Task: estimate the HSE06 result for Bi₂KRbCs₄ (space group P6̄2m).
Answer: density 4.057 g/cm³, mean NN distance 3.873 Å, cell length a 11.17 Å and unit-cell parameter c 12.20 Å

Q: What does optB88-vdW give for GaAlIn₂Zr₄ (space group Cmmm)?
A: The density of states within about 0.4 eV of the Fermi energy is 0.687 states/eV per atom.